crystal; symmetry; system; theory; theoretical energy gap [eV]
YZn2; Fd-3m; -; DFT-HSE06; 0.00
InAuZr; F-43m; -2.25% biaxial strain in the (111) plane; DFT-HSE06; 0.61